{"compound": "ZrMnAs", "space_group": "Pnma", "method": "r2SCAN meta-GGA", "electrons per atom (filled shells, As 4p)": 3.8, "band centre from the Fermi level (filled shells, As 4p) [eV]": -4.68}
{"compound": "CsMgScSe3", "space_group": "P2_1/m", "method": "r²SCAN+rVV10", "energy above hull [meV/atom]": 40, "cohesive energy [eV/atom]": 4.20, "density [g/cm³]": 4.06}
{"compound": "PbYb2AlF9", "space_group": "P-1", "method": "r2SCAN meta-GGA", "sizes of spin moments (with spin-orbit coupling, Yb) [μB]": 0.32, "net spin moment (with spin-orbit coupling) [μB per formula unit]": 0.53}
{"compound": "Ba4AgAuO", "space_group": "Cmcm", "method": "r2SCAN meta-GGA", "resistivity times mean free path along worst axis [×10⁻¹⁶ Ω m²]": 65.1}
{"compound": "Cs3Nd2ErSe6", "space_group": "C2/m", "method": "r²SCAN+rVV10", "distance to the next valence band [eV]": 0.00}
{"compound": "MnPd15Sb4", "space_group": "P4/mmm", "method": "r2SCAN meta-GGA", "magnetic moment [μB per atom]": 0.24}
{"compound": "Ce2ZrTiN5", "space_group": "Cmc2_1", "method": "r2SCAN meta-GGA", "mean Bader charge (Ce) [e]": 1.97, "mean Bader charge (Zr) [e]": 2.28, "mean Bader charge (Ti) [e]": 1.99, "mean Bader charge (N) [e]": -1.64}
{"compound": "LaAgZnAl2", "space_group": "I-4m2", "method": "r2SCAN meta-GGA", "mean Bader basin volume (La) [Å³]": 23.6, "mean Bader basin volume (Ag) [Å³]": 26.2, "mean Bader basin volume (Zn) [Å³]": 21.4, "mean Bader basin volume (Al) [Å³]": 16.5}